Simulation summary

Calculations on the Al vacancy at the C15-Al2Ca(111) surface with Ca termination (topmost atoms moved to the most favorable positions found, as-cut periodicity retained) with r²SCAN + transition-state theory with r²SCAN vibrations (remark: this method missed its lab check on pure metals' adatoms; uses lower magnetic states in which it wasn't relaxed; this form of the face wouldn't be stable in equilibrium) yield a log10[D_defect (cm²/s)] at T = 300 °C of -21.6, a common logarithm of the surface mass-transport product δD (cm³/s) in stoichiometric material at 100 °C of -59.4, a common logarithm of the surface mass-transport product δD (cm³/s) in stoichiometric material at 300 °C of -40.8 and a common logarithm of the surface mass-transport product δD (cm³/s) in stoichiometric material at 400 °C of -35.7.
With ωB97M-V//ωB97X-D3(BJ), we obtain for gaseous WSF (name: fluorosulfidotungsten) a multiplicity of the electronic ground state of 4.